Computed values

triclinic Fe1 O6 W1 Zn2 (space group P1) was studied in HSE06, where its electronic permittivity equals 4.85, its refractive index equals 2.20, its birefringence equals 0.066, its reflectance below the gap equals 0.141 and its electronic polarisability equals 14.6 Å³ per formula unit. Within r²SCAN, tetragonal lithium yttrium tetrafluoride (space group I41/a) (at 300 kelvin) is found to have a median free path (heat carriers) of 31 nm, a median speed (heat carriers) of 2.8 km/s and a median lifetime (heat carriers) of 9.2 ps.